First-principles data

PBEsol predicts that Sr2ScO3H (I4mm, no. 107) has a volume of 14.7 Å³/atom.

HSE06 predicts that Sc3MgO (Pm-3m, no. 221) has a density of states within about 0.2 eV of the Fermi level of 0.426 states/eV per atom, a shear modulus (Hill average) of 70.33 GPa, a Young's modulus (Hill average) of 167.7 GPa, an elastic constant C11 of 162.6 GPa, an elastic constant C12 of 55.05 GPa and an elastic constant C44 of 84.17 GPa.

r2SCAN-L predicts that Sc2ZnAl3 (R-3m) (-0.75% biaxial strain in the (0001) plane) has a density of states within about 0.2 eV of the Fermi level of 0.690 states/eV per atom, an energy relative to the unstrained cell of 1.731 meV/atom and a mean in-plane stress, positive in tension of -1.754 GPa.

LDA predicts that TiIrCu2 (P4/nmm, no. 129) has an energy of formation of -0.32 eV/atom.

PET-OMat-S (machine-learned potential) gives LiSr2NS (P4/mmm, no. 123) a volume of 21.0 Å³/atom.

HSE12s predicts that Ca2NiP (Amm2, no. 38) has a theoretical band gap of 0.00 eV.

r2SCAN predicts that Nb2Mn3Sn (R-3m, no. 166) has a volume of 15.7 Å³/atom.

PBEsol gives NiCN2 (P-6m2, no. 187) a density of 4.424 g/cm³, a mean distance to the nearest neighbour of 1.440 Å, a lattice constant a of 3.052 Å, a lattice constant c of 9.184 Å and a mean distance from the Ni site to its 6 nearest neighbours of 2.056 Å.